Simulation summary

Compound; Space group; System; Method; Remark; Result
Ga-Zn-O in the amorphous phase (Ga:Zn at. ratio 1:1); -; "O atom (bonded to 3 Ga; 3.38 Å from the defect) at an O vacancy (charge 0; the missing O was bonded to 3 Ga; nearest metals Ga at 1.6 Å, Ga at 1.7 Å, Ga at 2.4 Å, Zn at 3.0 Å and Zn at 3.4 Å)"; HSE06 on r2SCAN geometries; "such values missed their lab check; a learned potential made the glass"; C_Q (e²qQ/h) of ¹⁷O 5.45 MHz
amorphous InGaZnO_x (In/Ga/Zn molar ratio 3/1/1); -; O atom (bonded to 2 In, 1 Ga and 1 Zn at 1.98 to 2.23 Å), quenched, defect-free, sample ID 7; r2SCAN with semicore states; "such values missed their lab check; a learned potential made the glass"; C_Q (e²qQ/h) of ¹⁷O -3.51 MHz
w-AlN; -; Zr-on-Al substitution paired with a H interstitial defect, charge 0, atom: N with 4 Al at 1.91 to 1.95 Å and 1 Zr at 2.92 Å, 2.9 Å from the defect; PBEsol ΔSCF on r2SCAN geometries; such values missed their lab check; ΔBE(N 1s) vs. defect-free bulk 0.33 eV
amorphous InGaZnO_x (In/Ga/Zn molar ratio 5/1/3); -; "Zn atom (bonded to 4 O; 3.89 Å from the defect) at an O vacancy holding one H (charge -1; as H on metal; the missing O was bonded to 3 In and 1 Zn; nearest metals In at 1.6 Å, In at 2.0 Å, Zn at 2.1 Å, In at 2.7 Å and In at 3.4 Å)"; r²SCAN; "such values missed their lab check; a learned potential made the glass; it may ionize in a larger cell; metals trap two of the electrons, and in HSE06 such forms are almost never as stable as charge +1"; "C_Q (e²qQ/h) of ⁶⁷Zn 18.4 MHz; η (EFG) 0.10"
C; Fd-3m; B on C's site next to Sn on C's site, charge 0, spin 1/2, about C3v symmetry, nucleus: Sn with 6 C at 1.89 to 2.56 Å and 1 B at 1.94 Å, part of the defect, 1.94 Å from the atom with the most spin; DD-PBE0 on HSE06 geometries; the isotropic part lacks core polarization; "isotropic ¹¹⁹Sn hyperfine coupling constant A_iso -1353 MHz; axial component b of the tin-119 hyperfine tensor (A∥ = A_iso + 2b) -428 MHz"
V_N–H complex near the Al2SiO5/GaN(0001) interface; -; 1.5 Å into the GaN from its (0001) gallium-face interface with Al2SiO5 (interface 1); HISS; "one site in one model; a metastable level in HSE06; the passivant doesn't stay bonded at the defect; the same calculation in HSE06 missed its lab check"; (+1/0) charge transition level above the VBM of GaN 2.30 eV
hydroxylated (0001) surface of α-Al2O3 at a bridging OH coverage of 15.3 nm⁻²; -; band of the symmetric Si-C stretch of CH3 bonded to Si (one mode per cell) at the reacting site before the step O-H* + O-SiMe2(NMe2)* → (O)2SiMe2* + HNMe2 (earlier: SiMe2(NMe2)2 binds at O-H and loses NMe2 as HNMe2), 1.4 nm² surface cell; rev-vdW-DF2; not checked against measurements; infrared intensity per cell for polarization perpendicular to the surface 0.0 km/mol
acacH* → acac* + H* on Al/Ru-terminated RuAl(110); -; Hacac: acetylacetone (enol), acac: acetylacetonate; rev-vdW-DF2; not checked against measurements; reaction energy for separately adsorbed reactants and products -0.79 eV
hydroxylated monoclinic ZrO2(-111), with 4.5 bridging OH per nm²; -; "C atom (in C12H29N3Ta; bonded to N and 3 C) of the adsorbed product of the step O-H* + Ta(NtBu)(NEt2)3 → O-Ta(NtBu)(NEt2)2* + HNEt2, coverage 0.75 per nm²"; HSE06 ΔSCF on r2SCAN+rVV10 geometries; "not checked against measurements; the product may have lower forms"; core-level C 1s binding-energy shift (relative to C bonded to N and 3 C in gaseous Ta(NtBu)(NEt2)3) -0.52 eV
sulfur substituting for scandium at the coincidence interface of Al3Sc(111) with N-terminated wurtzite-type AlN(000-1); -; one solute atom per 1.16 nm², with AlN strained 3.2% and 3.2% to fit a 4:13 surface-cell match at 13.9° rotation; GGA-PBEsol; "not checked against measurements; an idealized interface, with no sites tried inside the AlN; the solute relaxes over 1 Å off that site"; solute binding energy at the most stable site relative to a substitutional site in bulk Al3Sc, negative if bound -2.15 eV
InGaZnO4; P2/m; vanadium (V, which isn't a vacancy) on Ga's site, Ga and Zn ordered in rows, charge 0, spin 1, about Cs symmetry, nucleus: Ga with 5 O at 1.87 to 2.15 Å, 3.09 Å from the atom with the most spin; DD-PBE0 on HSE06 geometries; the isotropic part lacks core polarization; "isotropic hf interaction constant a of ⁶⁹Ga 47.7 MHz; ⁶⁹Ga anisotropic hyperfine parameter b (A∥ = a + 2b) 1.20 MHz"
homogeneous gas-phase protolytic reaction between BH2Br and H2 producing BH3 and HBr; -; -; ωB97M-V//ωB97X-D3(BJ); -; "H(products) − H(reactants) at 298 K 75.6 kJ/mol; ΔG of reaction at 100 °C and 1 bar 71.7 kJ/mol; ΔG of reaction at 200 °C and 1 bar 70.9 kJ/mol; ΔG of reaction at 300 °C and 1 bar 70.3 kJ/mol; ΔG of reaction at 400 °C and 1 bar 69.8 kJ/mol"